DFT results

an isolated pair of neutral Mo atoms, lowest electronic state found, relative to the separate atoms | scalar-relativistic ωB97M-V (remark: not checked against measurements) | pair interaction energy at an interatomic distance of 0.7 Å: 860.2 eV | pair interaction energy at an interatomic distance of 0.8 Å: 514.4 eV | pair interaction energy at an interatomic distance of 0.9 Å: 302.1 eV | pair interaction energy at an interatomic distance of 1 Å: 176.9 eV | pair interaction energy at an interatomic distance of 1.1 Å: 103.5 eV | pair interaction energy at an interatomic distance of 1.2 Å: 59.72 eV
reaction Mo(NH)* → Mo* + NH* on Mo/N-terminated β-Mo2N(001) | r²SCAN+rVV10//rev-vdW-DF2 (remark: the same calculation in rev-vdW-DF2 missed its lab check; the program warned about an electronic state; the saddle has no imaginary mode on a rigid slab; the barrier may be too low, as DFT didn't follow the whole path) | activation barrier relative to the adsorbed reactant: 0.85 eV
an extra Cu atom in amorphous HfO2, charge +1, Fermi level at mid-gap, mean over cells' lowest sites | r²SCAN+rVV10 on r²SCAN geometries (remark: not checked against measurements; a learned potential made the glass; the glass settled further in some cells) | insertion energy relative to bulk Cu: 0.75 eV | E_sol (ref. free Cu atom): -3.38 eV
gaseous Ru(CO)3(NH3), name: amminetricarbonylruthenium | binary-encounter-Bethe (BEB) theory on Hartree-Fock orbitals with an ωB97M-V threshold (remark: not checked against measurements; Hartree-Fock's electronic state may differ from DFT's) | total electron-impact ionization cross section at 8 eV: 0.243 Å² | total electron-impact ionization cross section at 10 eV: 1.05 Å² | total electron-impact ionization cross section at 12 eV: 2.06 Å² | total electron-impact ionization cross section at 15 eV: 3.41 Å² | total electron-impact ionization cross section at 20 eV: 6.06 Å² | total electron-impact ionization cross section at 30 eV: 11.1 Å²
Ba-substituted perovskite SrTiO3 (3 Ba on Sr sites per 4 formula units), lowest arrangement found, (001) film at -1% biaxial strain, space group P4mm, pseudocubic axes a ≤ b, single domain at 0 K and fixed strain | LDA (remark: the same calculation in r2SCAN+rVV10 missed its lab check; functionals give different space groups; for one orientation of the dopants; the cell is polar, so this may be a frozen ferroelectric's response; omits the quantum motion that keeps real SrTiO3 non-polar) | lowest principal static dielectric constant: 45.4 | second-largest principal static dielectric constant: 316 | maximum principal static relative permittivity: 316
a free-standing (001) film of 2 cation layers cut from tetragonal (P42/nmc) ZrO2, indexed on a 3.6 × 3.6 × 5.2 Å cell, in-plane lattice relaxed, with areas as cut, bare | one-shot HSE06 on r²SCAN+rVV10 orbitals and geometries (remark: not checked against measurements; the k-mesh can miss a band edge) | mean IE of the two faces: 9.37 eV | mean electron affinity of the two faces: 3.03 eV | calculated VBM–CBM gap (counting any surface states): 6.34 eV
near-interfacial V_O in an amorphous ZrO2/SiO2 bilayer, both layers amorphous, 1.2 Å into the amorphous ZrO2 from interface 1, total charge 0, reaction: the O vacancy + H2 → 2 H on its cations | r²SCAN+rVV10 + transition-state theory with a kT/h prefactor (remark: one path at one site in one model; the bonds that change differ from those named; the H2 is bound to the site; may include a change elsewhere in the stack; not checked against measurements) | zero-point-corrected log10 of the reverse reaction rate in s⁻¹ at 125 °C: -7.5 | zero-point-corrected log10 of the reverse reaction rate in s⁻¹ at 400 °C: 1.1
formation of CH3C(O)CHCCH2* and O* from adsorbed CH3C(O)CHC(CH2)O on (010)-oriented ScSi with Sc/Si surface termination (Miller indices for c < a < b) | r²SCAN+rVV10//rev-vdW-DF2 (remark: not checked against measurements; the program warned about an electronic state) | surface reaction energy ΔE, each adsorbate in its own cell: 0.00 eV
gas-phase reaction CH3C(O)OH + Si(NH2)4 → NH3 + Si(NH2)3(OC(O)(CH3)), second reactant: a molecular model of an amino group; surface modeled: silicon nitride | ωB97M-V//ωB97X-D3(BJ) | Eckart tunneling coefficient of the highest-lying transition state at 100 °C: 1 | Eckart tunneling coefficient of the highest-lying transition state at 200 °C: 1 | Eckart tunneling coefficient of the highest-lying transition state at 300 °C: 1 | Eckart tunneling coefficient of the highest-lying transition state at 400 °C: 1
RhAl (Pm-3m), free-standing 1.05 nm thick (110) film, 5 atomic layers, with 8 Cl atoms/nm² adsorbed in an ordered layer on the top face | RPBE on rescaled r²SCAN geometries (remark: not checked against measurements; the adsorbed atoms are so close that they probably repel and overlap) | adsorption energy per Cl atom relative to ½ Cl2 (negative = bound, no ZPE): -1.41 eV
Sn_Ti in γ-TiAl(110) (Al termination, site depth 1.3 Å), indices in the basis of the four-atom cell's lattice vectors | RPBE on rescaled rev-vdW-DF2 geometries (remark: the same calculation in rev-vdW-DF2 missed its lab check on pure metals) | energy change on replacing one titanium atom with tin (source: solid α-tin, sink: solid titanium): 0.12 eV | segregation energy relative to the equivalent site 4.2 Å below the surface (negative if this site is favored): -0.81 eV
eighth intermediate in the aqueous cleavage of the Si-N bond of Si(NH2)2F-NHSiH3 (a cluster model of silicon nitride) by F⁻, 6 further explicit waters, etchant at 1 mol/L, associative path; at this point: adduct | B3LYP-D4/C-PCM | Si–N distance to the leaving group: 2.075 angstrom | new Si–O bond length: 1.673 angstrom | angle between the newly formed bond and the leaving-group bond: 90 degrees
cuprite Cu2O, Na(Cu)-H(i), net charge 0, C1 with pseudo-Cs symmetry | PBEsol at r²SCAN's lattice | ⟨d(H–Cu)⟩ over 3 Cu neighbors of the defect H: 1.772 angstrom
C (Fd-3m), interstitial Zr, in the lowest form on its migration path | HSE06 (remark: depends on the cell's size; the same calculation in r2SCAN missed its lab check) | V_rel (q = 0): 27.2 Å^3
gaseous Te(iPr), name: isopropyltellurium | PBE0-D3(BJ)//ωB97X-D3(BJ) (remark: not checked against measurements; a structure keeps a stray imaginary mode) | vertical ionization potential: 8.06 eV | adiabatic IP: 8.04 eV | vertical first electron affinity: 1.66 eV | adiabatic electron affinity: 1.70 eV
amorphous InGaZnO4 (a-InGaZnO4), O atom (bonded to 2 In and 2 Zn; 3.80 Å from the defect) at an O vacancy holding one H (charge -1; as H on metal; the missing O was bonded to 3 In and 1 Zn; nearest metals Zn at 1.6 Å, In at 2.0 Å, In at 2.3 Å, In at 2.5 Å and Ga at 3.6 Å) | HSE06 on r²SCAN geometries (remark: such values missed their lab check; a learned potential made the glass; metals trap two of the electrons, and in HSE06 such forms are almost never as stable as charge +1) | ¹⁷O quadrupole coupling C_Q (eQV_zz/h): -1.47 MHz